Within r2SCAN+rVV10, ScTiAs in P4/nmm, No. 129 is found to have a shear modulus G of 70 GPa and a modulus of elasticity in tension of 175 GPa.

Within r2SCAN, MnSn3 in P-1, No. 2 is found to have a shear modulus G of 17 GPa and a modulus of elasticity in tension of 45 GPa.